Calculated properties

Crystal & Space group & Method & Result \\
\hline
Na3Gd(PO4)2 & P-1 & r2SCAN & formation energy -2.76 eV per atom \\
TiAgAu4 & Pmmm & r2SCAN & states at the Fermi level 0.50 per eV per atom \\
potassium tin molybdenum fluoride (KSnMoF$_6$) & P3 & r2SCAN+U & volume 15.5 Å³ per atom \\
lithium magnesium silicide (Li$_{14}$MgSi$_4$) & I-42d & r2SCAN & mean Bader charge (Li) 0.84 e; mean Bader charge (Mg) 1.43 e; mean Bader charge (Si) -3.31 e \\
barium germanide (BaGe$_2$) & P-3m1 & r2SCAN & absorption of a small sphere in water (400 to 700 nm) 11 μm²/μm³; absorption of a small sphere in water (700 to 1350 nm) 3.5 μm²/μm³ \\
CsAsP2O8 & P-3 & r2SCAN & volume 14.6 Å³ per atom \\
CaEuRh2Sn4 & Amm2 & r2SCAN & states at the Fermi level per eV per atom of its element (Ca 3d) 0.25; states at the Fermi level per eV per atom of its element (Eu 5d) 0.38; states at the Fermi level per eV per atom of its element (Eu 4f) 0.83; states at the Fermi level per eV per atom of its element (Rh 4d) 0.40; states at the Fermi level per eV per atom of its element (Sn 5s) 0.056; states at the Fermi level per eV per atom of its element (Sn 5p) 0.28 \\
YRuIn$_5$ intermetallic & P4/mmm & r2SCAN & absorption of a small sphere in water (400 to 700 nm) 12 μm²/μm³; absorption of a small sphere in water (700 to 1350 nm) 6.0 μm²/μm³ \\